We ran DFT-r2SCAN on YAsTe (Pnma, #62) and found that its smallest principal value of the conduction-band effective mass tensor is 0.19 m_e, its m*e along the heaviest axis is 0.26 m_e, its DOS effective mass of electrons mde is 0.34 m_e, its CB to CB+1 separation ΔE at the CBM k-point is 0.00 eV, its smallest splitting between the lowest and next conduction bands near the conduction band minimum is 0.00 eV and its abs(Ec↑ − Ec↓) is 0.00 eV.